First-principles data

ωB97M-V//ωB97X-D3(BJ) run on dipolar dissociation (DD) channel e⁻ + VO(OH) → O⁻ + [V(OH)]⁺ + e⁻ (gas phase) (remark: not checked against measurements; unsure, as CCSD(T) disagrees) finished: minimum energy thermochemically required for the reaction at 0 K = 11.58 eV
r2SCAN-D4//ωB97X-D3(BJ) run on gas-phase reaction e + PbF4 → PbF3 + F⁺ + 2e (remark: not checked against measurements) finished: minimum energy thermochemically required for the reaction at 0 K = 20.47 eV
CCSD(T)//ωB97X-D3(BJ) run on gas-phase DEA pathway from GeCl3(NH2) to the fragment anion NH2⁻ and its neutral counterpart GeCl3 (remark: not checked against measurements) finished: minimum energy thermochemically required for the reaction at 0 K = 2.93 eV
PBE0-D3(BJ)//ωB97X-D3(BJ) run on gas-phase electron-impact dissociative ionization GeCl2(CO) + e⁻ → CO⁺ + GeCl2 + 2e⁻ (remark: not checked against measurements) finished: minimum energy thermochemically required for the reaction at 0 K = 14.14 eV